First-principles data

compound	symmetry	case	theory	remark	result
baddeleyite (zirconia)	-	Bi_Zr, charge 0, spin 1/2, about C1 symmetry	HSE06	this charge is never the stable one	total spin population on the Bi atoms 0.23 electrons; total spin population on the O atoms 0.75 electrons; total spin population on the Zr atoms 0.02 electrons
diamond-cubic Ge	Fd-3m	Bi on Ge's site next to S on Ge's site, at the measured lattice, charge 0, spin 1/2, about Cs symmetry	DD-PBE0 on HSE06 geometries	this charge is never the stable one; sensitive to the k-mesh	total spin population on the Bi atoms 0.02 electrons; total spin population on the Ge atoms 0.85 electrons; total spin population on the S atoms 0.12 electrons